Computed values

Q: What does r2SCAN give for monoclinic Na₃LiCr₂S₆ (space group No. 12)?
A: The formation energy is -1.09 eV per atom.

Task: estimate the r2SCAN result for tetragonal Mg₅Rh₂AgIn₂ (space group No. 127).
Answer: abs. cross section per particle volume (small sphere in water, 400–700 nm) 18 μm²/μm³ and abs. cross section per particle volume (small sphere in water, 700–1350 nm) 3.8 μm²/μm³

Task: estimate the r2SCAN+U result for cubic Cs₂AgCeI₆ (space group No. 225).
Answer: Cs 5p PDOS per atom integrated over occupied states 6.0, DOS-weighted average of E − E_VBM over occupied Cs 5p states -8.08 eV, Ag 4d PDOS per atom integrated over occupied states 10, DOS-weighted average of E − E_VBM over occupied Ag 4d states -2.81 eV, Ce 5d PDOS per atom integrated over occupied states 1.8 and Ce 4f PDOS per atom integrated over occupied states 1.2

Task: estimate the r2SCAN result for bassanite (Ca₂(SO₄)₂·H₂O) (space group No. 5).
Answer: splitting of the top two valence bands 0.00 eV